Simulation summary

MgCo5Ga4(101) surface [P4/mmm, tetragonal], 11.2 Å thin film by r2SCAN meta-GGA (remark: doubtful) => average nearest-neighbor distance ⟨d_NN⟩ 2.433 Å, film thickness (nucleus to nucleus) 10.74 Å, minimum distance between any two atoms 2.339 Å
CaLa3Se4 [Pm-3m, cubic], neutral lanthanum-on-calcium antisite, 32 atoms/cell by DFT (PBEsol) => density of electronic states g(E) within roughly 0.4 eV on either side of the Fermi level 0.539 states/eV per atom